Simulation summary

crystal & space group & case & method & remark & result \\
\hline
the reaction Cu(acac)2* → Cu(acac)* + acac* on Al-terminated θ-CuAl2(001) precovered with 5.5 C2H5 per nm² & - & 1.83 nm² cell, acac: acetylacetonate & harmonic transition-state theory on optB88-vdW//rev-vdW-DF2 & the same calculation in rev-vdW-DF2 missed its lab check on clean surfaces' barriers; the surface itself rearranges; the layer rearranges into a higher form than its reference, and a lower one may exist; an adsorbed state may be short-lived; it may split as it lands; may be too fast, as any rise to the separated fragments isn't counted & log10(k_f/s⁻¹) at 200 °C 13.0; log10(k_f/s⁻¹) at 300 °C 13.1; log10(k_f/s⁻¹) at 400 °C 13.1 \\
monoclinic zirconium dioxide & - & Ge dopant on a Zr site next to a Sr dopant on a Zr site, ground-state configuration in each charge state & r2SCAN & the pair may not be bound; not checked against measurements & V_rel (q = -4, E_F = VBM) 26.6 Å3; trace of the relaxation volume tensor for q = -4, E_F at the CBM 26.2 Å3; ∂E^f/∂ε_biax, (001) plane, tensile ε > 0, q = -4, E_F = VBM -491 meV/%; strain coefficient of the formation energy for uniaxial stress along [100], tension positive, charge state q = -4, E_F = VBM -277 meV/% \\
interstitial O near the interface of amorphous HfO2 on amorphous InGaZn4O7 & - & 0.5 Å into the amorphous InGaZn4O7 from interface 1, bonded to 1 Ga + 1 In + 2 Zn at charge 0, bonded to 1 Ga + 1 In + 2 Zn at charge -2 & TASK & one site in one model; the glass itself may hold the carrier; includes a wider rearrangement of the stack; the defect moves or rebonds away from this site; the same calculation in HSE06 missed its lab check & E_t − E_v (0/-2), a-InGaZn4O7 0.86 eV \\
In2O3 (amorphous) & - & H atom (of a hydroxyl; nearest O at 0.980 and 1.92 Å; its O has In at 2.23 Å (which has 5 O), In at 2.31 Å (5 O), In at 2.38 Å (5 O)) at interstitial H (charge +1; as a hydroxyl; nearest metals In at 2.6 Å, In at 2.7 Å, In at 2.8 Å, In at 2.9 Å and In at 2.9 Å) & HSE06 on r2SCAN geometries & such values missed their lab check, which had only other elements; a learned potential made the glass & NQCC C_Q for ²H 0.248 MHz; quadrupole asymmetry parameter η 0.07 \\
non-crystalline Al2O3 confined between the (001) faces of two TaN electrodes & - & Al atom (bonded to 4 O at 1.78 to 1.90 Å and 1 N at 1.95 Å; 2.4 Å into the amorphous Al2O3 from the electrode's outer plane) in a stack & LAK ΔSCF on r2SCAN geometries & atoms' shifts narrowly missed their lab check; one small model of the interface; the stack has a lower, rebuilt form; the oxide's binding energies are probably too high & Al 2p CEBE (zero at E_F, scale calibrated to one measured line) 76.03 eV \\
fluorinated wurtzite ZnO(10-10) with 11.9 F/nm² & - & ligand transfer F* + Ga(NMe2)3 → NMe2* + GaF(NMe2)2, which hands NMe2 to a top Zn atom (originally bonded to 4 F and 1 O), 1.34 nm^2 surface supercell & r2SCAN+rVV10 & its electronic state is in doubt; the surface is metastable, as it has a lower form & zero-point correction to the activation barrier from the adsorbed state -0.04 eV; change in zero-point energy from the separated reactants to the transition state 0.03 eV \\
Cu & Fm-3m & Co-S pair (Co on Cu's site and S on Cu's site), 108-site supercell, 2.36 Å apart, on lattice sites 2.53 Å apart, sharing 4 host neighbours & r2SCAN & - & excess relaxation volume of the pair over the two separated defects combined -0.5 Å3; largest displacement among the host lattice atoms 0.06 Å; net Bader charge of cobalt 0.23 e; nearest Co–Cu separation 2.53 Å; off-centre shift of cobalt relative to its lattice site 0.01 Å; net Bader charge of sulfur -0.76 e \\
the gas-phase protolysis Zr(N(CH3)2)4 + HCl → Zr(N(CH3)2)3Cl + HN(CH3)2 & - & - & PW6B95-D3(BJ)//ωB97X-D3(BJ) & the same calculation in ωB97M-V missed its lab check on transition metals' reaction enthalpies & enthalpy change of the reaction at 298 K -123.2 kJ/mol \\
ordered Mg0.75Cd0.25Te & P-43m, No. 215 & P in an interstitial position, ordered alloy, chemical potentials referenced to the elemental phases & r2SCAN+rVV10 with HSE06 band edges + a polaron self-interaction correction & a lower state may be missing; not checked against measurements & energy of defect formation with the Fermi level at the gap centre 2.42 eV; favoured charge state with the Fermi energy at the middle of the band gap 0.00 e \\
interstitial hydrogen close to the interface of SiO2 with the (11-20) face of 4H-SiC & - & within amorphous SiO2, 1.8 Å off interface 1, attached to 1 O in charge state q = +1, to 1 O in charge state q = -1 & r2SCAN & one site in one model; shallow levels aren't counted; its rebonding leaves an atom further out short of a bond; the defect moves or rebonds away from this site; the H stays a proton, with its electrons on the stack's own atoms; its depth differs with its charge & stable charge state at the VBM of 4H-SiC 1 e; stable charge state for E_F at the 4H-SiC conduction band minimum -1 e \\
amorphous gallium zinc oxide with an atomic Ga:Zn ratio of 2:1 & - & O atom (of those within 4 Å) whose 1s level changes most at interstitial H (charge -1) & r2SCAN ΔSCF & not checked against measurements; a learned potential made the glass; some sites include a lasting rearrangement of the glass; most sites probably have a lower form & intersite spread in the chemical shift of the O 1s photoelectron binding energy (1σ, 32 sites) 0.43 eV \\
Nb4N3 & I4/mmm, No. 139 & La diffusion by exchange with a vacancy, Nb sublattice, paired with V_Nb, rich limits at the elemental references or the onset of spontaneous vacancy formation, other compounds not considered & PBEsol on r2SCAN geometries & the same calculation in r2SCAN missed its lab check; diffusion in real samples may be far faster & activation energy of diffusion with equilibrium vacancies, Nb-rich 5.38 eV; activation energy of diffusion with equilibrium vacancies, N-rich 3.34 eV \\
BiSbTe3 & P2/m & Ca on Sb's site, an ordered alloy & r2SCAN+rVV10 with HSE06 band edges & this method missed its lab check & highest thermodynamically stable charge state 0.00 e; lowest stable defect charge state -1 e \\
polar orthorhombic ZrO2 (space group 29) with cation-site Lu at 6.25% and compensating O vacancies on 1.56% of the O sublattice & - & film orientation (001), biaxial strain 0%, one Zr30Lu2O63 SQS, switching path: uniform, polar ↔ spacer layer swap & r2SCAN+rVV10 & not checked against measurements & polarization reversal barrier 35.3 meV per formula unit; energy difference between the reversed and initial states at fixed dopant positions 13.8 meV per formula unit; P_s along c (ΔP/2) 48.5 μC cm⁻² \\
amorphous In-Ga-Zn oxide (In:Ga:Zn = 2:1:3) & - & Ga atom (bonded to 4 O; 3.54 Å from the defect) at an O vacancy with one H 3.7 Å away (charge +1; as H on metal; the missing O was bonded to 3 In and 2 Zn; the metals nearest to the vacant site are Zn at 2.2 Å, In at 2.2 Å, In at 2.3 Å, In at 2.5 Å and Zn at 2.5 Å) & r2SCAN & not checked against measurements; a learned potential made the glass; without the cell's charged background, about 0.2 eV higher per unit of positive charge; with the core hole its sign may differ & Ga 1s binding energy shift in the initial-state approximation, relative to the Ga mean in the pristine film 0.21 eV; initial-state ΔBE(Ga 1s) vs. the same atom without the defect 0.01 eV \\
diamond cubic Si & Fd-3m & In on Si's site next to interstitial Ni, charge 0, spin 1/2, about Cs symmetry, nucleus: In with 4 Si at 2.48 to 2.68 Å and 1 Ni at 2.53 Å, part of the defect, 2.53 Å from the atom with the most spin & r2SCAN on HSE06 geometries & - & atomic spin population (Voronoi partitioning) 0.099 electrons \\
polar orthorhombic HfO2 (space group 29) with cation-site Be at 3.12% and compensating O vacancies on 1.56% of the O sublattice & - & film orientation (111), biaxial strain -2%, one Hf31BeO63 SQS, switching path: uniform, polar ↔ spacer layer swap & HSE06 on r2SCAN+rVV10 geometries & not checked against measurements & polarization reversal barrier 40.8 meV per formula unit \\
ordered AlSb0.5As0.5 & P-4m2, No. 115 & O dopant on an As site, alloy with an ordered atomic arrangement & HSE06 & spin-orbit coupling matters here, and is left out; this method missed its lab check & (+1/-1) transition level above the valence band 0.75 eV; (+1/-1) transition level below the conduction band 0.59 eV \\
CuAu-I ordered InGaAs2 & P-4m2 & As on Ga's site, net spin 0 μB at charge +2 and 1 μB at charge +1 & r2SCAN & such values missed their lab check & Franck–Condon energy E_FC in final charge state +2, from the ground-state geometry of initial charge state +1 0.15 eV; Huang–Rhys factor for lattice relaxation after the charge-state change +1 → +2, evaluated in charge state +2 8.5; effective vibrational quantum ħΩ at charge +2 along the generalized coordinate Q between charge states +2 and +1 16 meV; Franck–Condon energy E_FC in final charge state +1, from the ground-state geometry of initial charge state +2 0.15 eV; Huang–Rhys factor for lattice relaxation after the charge-state change +2 → +1, evaluated in charge state +1 8.9; effective vibrational quantum ħΩ at charge +1 along the generalized coordinate Q between charge states +2 and +1 16 meV \\
a-InGaZnO (In:Ga:Zn = 3:1:2) & - & In atom (bonded to 5 O; to 6 O without the defect; 2.28 Å from the defect) at an O vacancy (charge +2; the missing O was bonded to 2 In and 1 Zn; nearest metals Zn at 2.2 Å, In at 2.3 Å, In at 2.4 Å, Zn at 2.7 Å and In at 3.0 Å) & r2SCAN & not checked against measurements; a learned potential made the glass; includes a lasting rearrangement of the glass; without the cell's charged background, about 0.2 eV higher per unit of positive charge; with the core hole its sign may differ & In 1s binding energy shift in the initial-state approximation, relative to the In mean in the pristine film 0.11 eV; initial-state ΔBE(In 1s) vs. the same atom without the defect 0.36 eV \\
amorphous In-Ga oxide (In:Ga = 1:5) & - & Ga atom (bonded to 5 O; 2.39 Å from the defect) at interstitial H (charge +1; as a hydroxyl; nearest metals Ga at 2.4 Å, Ga at 2.5 Å, Ga at 2.9 Å, In at 3.0 Å and Ga at 3.1 Å) & r2SCAN & not checked against measurements; a learned potential made the glass; includes a lasting rearrangement of the glass; without the cell's charged background, about 0.2 eV higher per unit of positive charge; with the core hole its sign may differ & Ga 1s binding energy shift in the initial-state approximation, relative to the Ga mean in the pristine film 0.00 eV; initial-state ΔBE(Ga 1s) vs. the same atom without the defect 0.06 eV \\
near-interfacial V_O defect with one N atom added, a-SiO2 on a-InGaZnO4 & - & 6.4 Å into the a-InGaZnO4 from interface 1 & TASK & one site in one model; shallow levels aren't counted; the defect moves or rebonds away from this site; includes a wider rearrangement of the stack; a more oxidized form may be more stable & equilibrium charge state for E_F = E_VBM of a-InGaZnO4 5 e \\
hydroxylated MgO(111), with 13.1 bridging OH per nm², after adsorbing 8.7 HCl per nm² & - & 0.92 nm² cell & r2SCAN+rVV10 & a rebuilt layer, which a real surface needn't reach & mean Bader charge of added H bonded to 1 O 0.62 e; r(H-O), average bond length for added H atoms bonded to 1 O 0.987 Å \\
Ti(CH3)2Cp2 adsorbed on Si-terminated C54-TiSi2(111) precovered with 8.8 Cl per nm² & - & cell cross-section 1.82 nm^2 & RPBE//rev-vdW-DF2 & the same calculation in rev-vdW-DF2 missed its lab check on clean surfaces; the surface itself rearranges; the layer rearranges into a lower form than its reference; may include a further rebuilding of the surface & adsorption energy, with more negative values meaning stronger binding 0.71 eV \\